Calculated properties

When SnPb5 (space group I-4m2) (pressure: 1 GPa) is calculated with DFT (PBE), the density of states within about 0.2 eV of the Fermi energy is 0.199 states/eV per atom.
When WNbSe3Te (space group P3m1) ((0001) plane strained biaxially by +3%, remaining dimensions unchanged) is calculated with DFT-LDA, the density of states within about 0.2 eV of the Fermi energy is 0.525 states/eV per atom.
When a 2D sheet of manganese disulphide is calculated with DFT (PBE) (remark: not the ground state), the density of states within about 0.2 eV of the Fermi energy is 0.226 states/eV per atom, the near-E_F spin polarization is -21.06 % and the largest on-site spin moment is 2.756 μ_B.
When ZrNbMo2N4 (space group P2/m) (+1.5% biaxial strain in the (001) plane, other dimensions held) is calculated with rev-vdW-DF2, the density of states within about 0.2 eV of the Fermi energy is 0.338 states/eV per atom.
When WTaC2 (space group P4/mmm) (in the unit cell of NbTaC2) is calculated with DFT (PBE), the density of states within about 0.2 eV of the Fermi energy is 0.429 states/eV per atom, the ⟨v_F⟩ is 7.866 10⁵ m/s, the Voigt–Reuss–Hill shear modulus is 185.0 GPa, the VRH-averaged elastic modulus E is 459.4 GPa, the second-order elastic constant C11 is 526.0 GPa and the second-order elastic constant C12 is 253.1 GPa.
When hexagonal tungsten monocarbide (biaxial ε_∥ = -1%, (0001) plane) is calculated with DFT (PBE), the density of states within about 0.2 eV of the Fermi energy is 0.135 states/eV per atom, the strain energy per atom is 5.928 meV per atom and the half-trace of the in-plane stress tensor (compression negative) is -9.052 GPa.
When Hf2TaNb2C5 (space group C2/m) (sheared by +1.12% between the [100] and [010] axes) is calculated with DFT (r2SCAN), the density of states within about 0.2 eV of the Fermi energy is 0.305 states/eV per atom, the strain energy per atom is 1.099 meV per atom and the shearing stress is 2.717 GPa.
When copper (space group Fd-3m) is calculated with DFT (PBE), the density of states within about 0.2 eV of the Fermi energy is 0.327 states/eV per atom.
We ran DFT (PBEsol) on ordered Nb0.25Ta0.75P (space group Pm) ([100] axis strained uniaxially by +1.2%) and found that its density of states within about 0.2 eV of the Fermi energy is 0.357 states/eV per atom, its strain energy per atom is 1.182 meV per atom and its applied uniaxial stress (σ > 0 for tension) is 1.830 GPa.
When Ru3Ga4 (space group C2/m) (biaxial ε_∥ = -0.5%, (100) plane) is calculated with DFT (r2SCAN), the density of states within about 0.2 eV of the Fermi energy is 0.697 states/eV per atom.
When Ga2NI (space group P-6m2) is calculated with r2SCAN+rVV10, the density of states within about 0.2 eV of the Fermi energy is 0.154 states/eV per atom.
When In2AgZn (space group Fm-3m) (in the unit cell of Mg2AgZn) is calculated with RPBE, the density of states within about 0.2 eV of the Fermi energy is 0.415 states/eV per atom and the ⟨v_F⟩ is 13.50 10⁵ m/s.